Calculated properties

- martensitic SnCo2Nb: HSE03 near-Fermi-level density of states (DOS, window half-width ≈ 0.4 eV) 0.340 states/eV per atom, spin polarization around the Fermi energy 78.21 %, maximum atom-resolved spin moment 1.589 μB
- V5Ge (010) [#65], 6.1 Å thick: DFT (PBEsol) workfunction 5.09 eV
- WV3Zr2 [#166]: HSE06 hybrid DFT near-Fermi-level density of states (DOS, window half-width ≈ 0.4 eV) 0.990 states/eV per atom, G_VRH 32.75 GPa, modulus of elasticity (Hill average) 92.48 GPa, stiffness matrix element C11 228.2 GPa, stiffness matrix element C12 144.5 GPa, stiffness matrix element C13 137.2 GPa
- Zn2Au2YSr (11-20) [#164], 6.8 Å thick: r2SCAN meta-GGA surface energy 1.11 J m⁻²
- Pd2Se3 [#63]: LDA (VWN) (remark: doubtful: the gap is so narrow that the bands may be crossed or inverted) calculated direct gap E_g,dir 0.381 eV
- Sr2Hf3S8 [C2/m], Cl substituting for S (site 1 of 3), 1 in 16: r2SCAN meta-GGA calculated largest eigenvalue gap in the neighborhood of the Fermi level 2.108 eV, calculated highest occupied to lowest unoccupied eigenvalue gap 0.000 eV
- Ir4MnLa2As3 [#21], Sb on the As site (Sb_As) (4-fold site), substituted fraction x = 1/9: DFT (PBEsol) (remark: not the ground state; doubtful: it relaxed to a cell whose proportions differ from the given one's by over 8%) energy of substitution 0.61 eV
- CrHf2B6 [#191]: r2SCAN meta-GGA near-Fermi-level density of states (DOS, window half-width ≈ 0.2 eV) 0.156 states/eV per atom, spin polarization around the Fermi energy 51.36 %, maximum atom-resolved spin moment 2.373 μB
- W3TaSe7Te [#156], Bi on the Te site (Bi_Te), substituted fraction x = 1/4: r2SCAN meta-GGA near-Fermi-level density of states (DOS, window half-width ≈ 0.4 eV) 0.174 states/eV per atom
- AlY3O [#166]: r2SCAN meta-GGA unit-cell edge length a 6.673 angstrom, lattice constant c 8.178 angstrom
- WMo2CrN4 [P3m1], Ti substituting for Cr (site 2 of 2), 25% Ti: DFT (PBEsol) near-Fermi-level density of states (DOS, window half-width ≈ 0.4 eV) 0.472 states/eV per atom
- pyrite-type SnO2 [Pa-3], Zn substituting for Sn, 1 in 16: DFT-LDA total spin magnetic moment of the cell 2 μB, maximum atom-resolved spin moment 0.185 μB